Calculated properties

Task: estimate the DFT-HSE06 result for PtNiCoAl3 in P4mm.
Answer: formation enthalpy -0.74 eV/atom

Q: What does r2SCAN+D3(BJ)-ATM give for Y₂SbTe in C2/m?
A: The near-Fermi-level density of states (DOS, window half-width ≈ 0.4 eV) is 0.395 states/eV per atom.